formula	case	method	remark	result
amorphous 4:1:1 indium-gallium-zinc oxide	O atom (bonded to 2 In and 1 Ga; 2.61 Å from the defect) at an O vacancy holding two H (charge 0; as two H on metals; the missing O was bonded to 3 In and 1 Ga; nearest metals In at 2.2 Å, In at 2.2 Å, In at 2.2 Å, Ga at 2.3 Å and In at 3.1 Å)	HSE06 on r2SCAN geometries	such values missed their lab check; a learned potential made the glass	NQCC C_Q for ¹⁷O 5.09 MHz
aqueous SiF3-CH2SiH3 + HF2⁻ reaction (Si-C bond broken, SiC or SiCO cluster model)	3 additional explicit water molecules, 1 M etchant, associative mechanism	DLPNO-CCSD(T)/CBS//B3LYP-D4 plus ωB97M-V/SMD solvation	this method missed its lab check	Gibbs free energy barrier at 25 °C (largest rise from the reactants or any preceding minimum) 119.0 kJ mol⁻¹; per-bond log10 TST rate (rate in s⁻¹) for 1 M etchant at T = 25 °C -8.0
aqueous cleavage of the Ge-S bond of Ge(OH)3-SGeH3 (a cluster model of sulfur-passivated germanium) by acid hydrolysis with H3O⁺	3 additional explicit water molecules, 1 M etchant, associative mechanism	LC-ωPBE-D3(BJ)/SMD//B3LYP-D4	this method missed its lab check; probably too high, as the hydronium must stay beside the bond	ΔG(separated reactants → reactant complex) at 25 °C 27.4 kJ mol⁻¹; free energy of activation from the separated reactants to the first transition state at 25 °C (Ge–O bond formation with 2 hydrogen transfers) 105.4 kJ mol⁻¹; ΔG(INT) vs. separated reactants (adduct, 25 °C) 90.1 kJ mol⁻¹; Gibbs free energy of TS2 (Ge–S bond cleavage with H transfer) relative to the separated reactants at 25 °C 91.0 kJ mol⁻¹; relative free energy of the product complex (PC) at 25 °C, with the sum of the isolated reactants set to zero 56.3 kJ mol⁻¹
gas-phase negative ion formation via e⁻ + GeH3I → GeH3⁻ + I	-	B2GP-PLYP-D3(BJ)//ωB97X-D3(BJ)	not checked against measurements	0 K thermochemical limit for the reaction 1.33 eV